Calculated properties

the barium manganese mercury sulfide Ba2MnHgS4 [P4/mmm, no. 123] (FM state) was studied in HSE03, where its theoretical band gap equals 0.00 eV.